Calculated properties

| crystal | space group | case | functional | direction-averaged surface stress (tensile positive) [N/m] |
|---|---|---|---|---|
| Cs2GeSe3 | C2/m | (20-1) surface, ending in Cs over Se | r²SCAN+rVV10 | 0.3 |
| BaWS4 | P21/c | (010) surface, ending in S over S and S | r²SCAN+rVV10 | 0.6 |
| (011) Ag$_2$PdO$_2$ surface | No. 71 | Ag-terminated, with O beneath | DFT (r2SCAN) | 1.1 |
| (100) TiNb$_5$C$_4$ surface | No. 12 | Nb$_2$C-terminated, with TiNbC$_2$ beneath | DFT (r2SCAN) | 2.2 |